crystal & system & theory & remark & net GPC (Ir, 100 °C) [atoms/nm²] & net GPC (Ir, 200 °C) [atoms/nm²] & net GPC (Ir, 300 °C) [atoms/nm²] \\
\hline
thermal ALD of Ir on Ir(211) from Ir(C2H4)2Cp, then O3, then H2 & doses: 10 Pa for 2 s then 100 Pa for 10 s then 100 Pa for 10 s, with 5 s purges & a mean-field microkinetic model on optB88-vdW//rev-vdW-DF2 (worse than guessing on published processes) & this model missed its lab check; every site acts as a step edge in the model; the precursor already loosens a ligand as it lands; the model has no sink for the precursor's carbon, so any that stays limits growth; self-limited growth & 0.83 & 5.3 & 7.0 \\